Calculated properties

Within TPSS, sodium disulfide (space group P6₃/mmc) (remark: doubtful: it includes the strain energy of another functional's geometry) is found to have an energy relative to the P-62m structure of 611.6 meV/atom.
Within WC, tantalum nitride (space group P6̄m2) (remark: doubtful: it includes the strain energy of another functional's geometry) is found to have an energy relative to the P-62m structure of 12.96 meV/atom.